DFT results

PET-OMAD-S+D3(BJ) (machine-learned potential) run on Pd₂RbCs₃Te₂Se₂ (P1) finished: shear modulus (Hill average) = 10.39 GPa, Young's modulus (Hill average) = 27.83 GPa, highest zone-centre vibration of the computed cell = 226.1 cm⁻¹, energy of mixing from Cs3RbPd2Te4 and Cs3RbPd2Se4 in the C2 structure = 12.57 meV/atom, Poisson's ratio (Hill average) = 0.340, longitudinal speed of sound in a polycrystal = 2.696 km/s
PBEsol run on Cd₆TiO₈ (cadmium titanium oxide) (Fm3̄m) finished: shear modulus (Hill average) = 43.84 GPa, Young's modulus (Hill average) = 118.4 GPa, elastic constant C11 = 190.3 GPa, elastic constant C12 = 103.4 GPa, elastic constant C44 = 44.08 GPa
PET-OMAD-S (machine-learned potential) run on Ca-In-Pd compound Ca₃InPd₄ (Im3̄m) finished: shear modulus (Hill average) = 22.75 GPa, Young's modulus (Hill average) = 61.97 GPa, highest zone-centre vibration of the computed cell = 236.7 cm⁻¹, energy of mixing from CaPd and InPd in the Pm-3m structure = -39.33 meV/atom, Poisson's ratio (Hill average) = 0.362, longitudinal speed of sound in a polycrystal = 3.852 km/s
MACE-MPA-0 (machine-learned potential) run on CaYSn2 (P4/mmm) finished: shear modulus (Hill average) = 17.22 GPa, Young's modulus (Hill average) = 45.95 GPa, elastic constant C11 = 54.27 GPa, elastic constant C12 = 42.20 GPa, elastic constant C13 = 31.72 GPa, elastic constant C33 = 103.5 GPa
GFN1-xTB (tight binding) run on Bi4TeSe5 (Cm) finished: shear modulus (Hill average) = 17.42 GPa, Young's modulus (Hill average) = 46.62 GPa, highest zone-centre vibration of the computed cell = 202.6 cm⁻¹, energy of mixing from Bi2Te3 and Bi2Se3 in the R-3m structure = -2.656 meV/atom, Poisson's ratio (Hill average) = 0.338
PET-OMat-S (machine-learned potential) run on Mg-Zn-Cd-In compound Mg₄ZnCd₃In₄ (P4̄3m) finished: shear modulus (Hill average) = 11.77 GPa, Young's modulus (Hill average) = 32.33 GPa, highest zone-centre vibration of the computed cell = 192.2 cm⁻¹, energy of mixing from MgZnIn and MgCdIn in the F-43m structure = 0.679 meV/atom, Poisson's ratio (Hill average) = 0.373, longitudinal speed of sound in a polycrystal = 3.312 km/s
HSE06 run on Sc3As2S (Immm) finished: shear modulus (Hill average) = 67.23 GPa, Young's modulus (Hill average) = 163.8 GPa, Poisson's ratio (Hill average) = 0.218, longitudinal speed of sound in a polycrystal = 6.433 km/s, transverse speed of sound in a polycrystal = 3.862 km/s, elastic Debye temperature = 472.9 K
PBEsol run on ZnLi₂GeS₂Se₂ (C2) finished: shear modulus (Hill average) = 18.18 GPa, Young's modulus (Hill average) = 47.95 GPa, Poisson's ratio (Hill average) = 0.319, longitudinal speed of sound in a polycrystal = 4.291 km/s, transverse speed of sound in a polycrystal = 2.212 km/s